Simulation summary

InGa$_{2}$N$_{3}$ (space group P6$_{3}$mc), biaxial ε$_{∥}$ = -1.5%, (0001) plane | PBE | calculated band-gap energy: 0.4 eV
rutile-type ZrO$_{2}$ | LDA | ε(0): 32; vs measured: ZrO2 (phase not stated): static permittivity 24 (approximate, gate dielectric)
CdMn$_{2}$ZnTe$_{4}$ (space group R3m), under uniaxial strain of -0.8% in the [11$\bar{2}$0] direction | PBE (remark: doubtful: the gap is so narrow that the bands may be inverted) | hole effective mass (harmonic mean over directions): 0.166 m₀
AuGaPAs (space group Pmm2) | PBEsol | transverse wave speed c$_{T}$ in a polycrystalline solid: 1.747 km s⁻¹ | Debye characteristic temperature from elastic data: 211.0 K
HfZr$_{2}$O$_{6}$ (space group P$\bar{3}$m1) | PBEsol | formation energy from the elements: -3.6 eV/atom
K$_{2}$TaNbO$_{6}$ (space group Fm$\bar{3}$m) | PBE0@PBE | calculated band-gap energy: 4.3 eV; vs measured: KTa0.5Nb0.5O3 (alloy): band gap 3.6 eV
β-Mg$_{3}$As$_{2}$ (space group P$\bar{3}$m1) | r2SCAN | formation energy from the elements: -0.8 eV/atom; vs measured: Mg3As2 (phase not stated): formation enthalpy -371.5 kJ/mol, or -0.7701 eV/atom (298 K)
ordered W$_{0.5}$Mo$_{0.5}$N (space group R3), +2.4% biaxial strain parallel to (11$\bar{2}$0), zero out-of-plane strain | PBEsol | nearest-neighbor distance averaged over all atoms: 2.192 Å | minimum first-shell coordination distance d$_{min}$ of W: 2.181 Å | distance from tungsten to the furthest atom in its first coordination sphere: 2.207 Å
ThGd (space group Pm$\bar{3}$m) | SevenNet-0 (machine-learned potential) (remark: not the ground state; without LO-TO splitting) | highest Γ-point phonon frequency: 52 1/cm
Al$_{6}$O (space group R$\bar{3}$m) | PBEsol | mean atomic volume: 21 A^3/atom
AuZn3 (space group Pm-3m) | r2SCAN | density of states within about 0.2 eV of the Fermi energy: 0.236 states/eV per atom | modulus of rigidity (Hill average): 24.24 GPa | isotropic Young's modulus in the Voigt–Reuss–Hill (VRH) scheme: 67.96 GPa | elastic tensor component C$_{11}$: 146.8 GPa | elastic tensor component C$_{12}$: 99.87 GPa | elastic tensor component C$_{44}$: 24.76 GPa
ordered Ga$_{0.75}$Al$_{0.25}$As (space group Cm), under uniaxial strain of +1.5% in the [001] direction | PBEsol | distance from gallium to the furthest atom in its first coordination sphere: 2.481 Å | average strain perpendicular to the loading direction: -0.421 %